First-principles data

At the r²SCAN+U level, FeMgO₁₂P₄ (C2/c) (evaluated at temperature T = 300 K) shows a lattice thermal conductivity (κ_l) along [100] of 2.3 W m⁻¹ K⁻¹, a κ_L along b of 3.1 W m⁻¹ K⁻¹ and a κ_L,c of 2.5 W m⁻¹ K⁻¹.
According to r²SCAN, CoSb3 (Im-3) (at 600 K) has a κ_L of 6.0 W m⁻¹ K⁻¹, a lattice contribution to the thermal conductivity with 100 nm grains of 3.2 W m⁻¹ K⁻¹ and a lattice thermal diffusivity (D_lat) of 3.4 mm²/s.
At the r²SCAN level, C₆Cd₂N₆Ru (P3̄1m) (evaluated at temperature T = 300 K) shows a lattice thermal conductivity (κ_l) along [100] of 2.5 W m⁻¹ K⁻¹, a κ_L along b of 2.5 W m⁻¹ K⁻¹ and a κ_L,c of 2.9 W m⁻¹ K⁻¹.
At the r²SCAN level, C₂InKO₆ (R3̄) (evaluated at temperature T = 300 K) shows a κ_L of 3.0 W m⁻¹ K⁻¹, a κ_lat without phonon-isotope scattering of 3.0 W m⁻¹ K⁻¹, a lattice contribution to the thermal conductivity with 100 nm grains of 2.4 W m⁻¹ K⁻¹, a lattice thermal diffusivity (D_lat) of 1.5 mm²/s and a specific-heat-weighted anharmonic phonon linewidth in percent of frequency of 2.6.
According to r²SCAN+U, BaCoO₈S₂ (P1̄) (evaluated at temperature T = 300 K) has a κ_L of 1.5 W m⁻¹ K⁻¹, a κ_lat without phonon-isotope scattering of 1.5 W m⁻¹ K⁻¹, a lattice contribution to the thermal conductivity with 100 nm grains of 1.3 W m⁻¹ K⁻¹, a lattice thermal diffusivity (D_lat) of 0.74 mm²/s and a specific-heat-weighted anharmonic phonon linewidth in percent of frequency of 4.7.
According to r²SCAN+U, silver jarosite (AgFe₃H₆O₁₄S₂) (evaluated at temperature T = 300 K) has a lattice thermal conductivity (κ_l) along [100] of 1.2 W m⁻¹ K⁻¹, a κ_L along b of 1.2 W m⁻¹ K⁻¹ and a κ_L,c of 0.70 W m⁻¹ K⁻¹.
According to r²SCAN+U, Ni₂O₅S (C2/m) (evaluated at temperature T = 300 K) has a κ_L along b of 2.5 W m⁻¹ K⁻¹.
At the r²SCAN level, alpha-cristobalite O₂Si (evaluated at temperature T = 300 K) shows a κ_L of 8.1 W m⁻¹ K⁻¹, a κ_lat without phonon-isotope scattering of 8.1 W m⁻¹ K⁻¹, a lattice contribution to the thermal conductivity with 100 nm grains of 7.0 W m⁻¹ K⁻¹, a lattice thermal diffusivity (D_lat) of 4.7 mm²/s and a specific-heat-weighted anharmonic phonon linewidth in percent of frequency of 2.7. In experiments on O2Si (P41212), the thermal conductivity is 6.15 W/(m K) (low cristobalite, 298 K).